Calculated properties

Ge₅O₈ in No. 14 by r²SCAN => shear modulus 52 GPa, Young's modulus 119 GPa
anti-K2NiF4-type Ca₄As₂O by r²SCAN => net magnetic moment 0.00 μB/atom
Cs₇SiAs₇SeS₁₄ in No. 1 by r²SCAN+rVV10 => bulk modulus 14 GPa
Ti₂PbO₆ in No. 12, neutral O monovacancy by r²SCAN+U => change of the net moment by a vacancy 0.00 μB
Ti₁₆Ge₈O₄₇Te in No. 1 by HSEsol => computed band gap 3.30 eV
AlGaAg₂Te₄ in No. 82 by G0W0 from r²SCAN (with r²SCAN's spin-orbit coupling added) => computed least direct gap by G0W0 with spin-orbit coupling 1.60 eV, computed excess of the least direct gap over the band gap by G0W0 with spin-orbit coupling 0.00 eV
HfNpC₂ in No. 166, (101̄4) surface plane by r²SCAN => work function 2.96 eV
Ga₆IrK in No. 123 by a learned potential, on a structure that the potential relaxed and DFT didn't => volume by a learned potential, on a structure that it relaxed and DFT didn't 19.74 Å³ per atom, formation energy by a learned potential, on a structure that it relaxed and DFT didn't -0.230 eV per atom, energy above rivals by a learned potential, on a structure that it relaxed and DFT didn't 79 meV per atom
Zr₂PbO₂ in No. 139 by r²SCAN => elongation of the equilibrium shape 1, flatness of the equilibrium shape 1.12, share of the equilibrium shape on its main form of face 36 %, mean surface energy of the equilibrium shape 1.01 J/m², formation energy of a 5 nm particle -2.154 eV per atom, sphericity of the equilibrium shape 0.95
VMoC in P3m1 by r²SCAN => volume 11.6 Å³/atom
Mo₂CaF₁₄ in No. 148 by r²SCAN+U+rVV10 => net magnetic moment 0.00 μB/atom
Fe6Ga5 in C2/m by r²SCAN => formation energy -0.11 eV/atom
Ca₃Ba₂Si₂N₆ in No. 12 by r²SCAN => shear modulus 26 GPa, Young's modulus 72 GPa
In₄MgTe₄ in No. 166, pair: In Mg by a learned potential => cost of the cheapest exchange of two atoms by a learned potential, in cells that it relaxed and DFT didn't -0.05 eV, height of the lowest other order in the smallest cells, or in any if it lies clearly below the crystal, by a learned potential, in cells that it relaxed and DFT didn't -4 meV per atom
Rh₂AgTe₄ in No. 12 by r²SCAN+rVV10 => formation energy -0.34 eV/atom
IrNi₄₀CuTe₃₂ in No. 6 by r²SCAN (remark: the magnetic order is undecided) => largest atomic moment 0.54 μB
Hf₂GeTe₂ in No. 194 by r²SCAN+D4 => density 8.58 g/cm³, energy above competing phases 58 meV/atom, states at Fermi level 0.24 per eV per atom
Be₂Zn₂CdS₅ in No. 1 by HSE06 => computed least direct gap 3.97 eV
V2Tc2Si in I4/mmm by r²SCAN => bulk modulus 254 GPa
Be2PN3 in Cmc21, (010) surface by r²SCAN => surface energy 1.95 J/m2
PbC₂O₆ in No. 205 by r²SCAN => bulk modulus 53 GPa
half-Heusler ZrNiGe in F-43m, temperature: 300, doping: 20 by scattering in proportion to the density of states in r²SCAN with spin-orbit coupling => Seebeck coefficient with 10²⁰ electrons per cm³ at 300 K, with scattering in proportion to the density of states -162 μV/K, Seebeck coefficient with 10²⁰ holes per cm³ at 300 K, with scattering in proportion to the density of states 192 μV/K
MgLi₂SiTe₄ in No. 82, (101) surface plane by r²SCAN+rVV10 (remark: may be polar) => surface energy 0.47 J/m2
GaSc₃Bi₄Ba₈O₂₄ in No. 221 by HSE06 => computed band gap 2.57 eV